According to optB88-vdW//r²SCAN+rVV10, the reaction [C6H5O3P]H* + MoCl5 → [C6H5O3P]MoCl4* + HCl at a full inhibitor layer of phenylphosphonic acid (bound by PhPO3H2 → PC6H6O3* + ½ H2; 4.5 per nm²) on bare TiN(100) slab (surface cell area 1.78 nm²) (remark: not checked against measurements; from a constrained structure, not a true saddle) has a transition-state energy relative to the separated reactants of 1.81 eV.

At the HSE06-D3(BJ)//r²SCAN+rVV10 level, the reaction O-H* + Mo(PhEt)2 → O-Mo(PhEt)(PhEt·H)* (Mo(PhEt)2 = bis(ethylbenzene)molybdenum) on OH/4H-SiC(0001) (one OH on every first-layer Si) (surface cell area 0.98 nm²) (remark: r2SCAN+rVV10 missed its lab check on barriers; a lower path may exist; crowded by its periodic images; on the hexagonally stacked one of this polytype's two terraces) shows a transition-state energy relative to the separated reactants of 1.64 eV.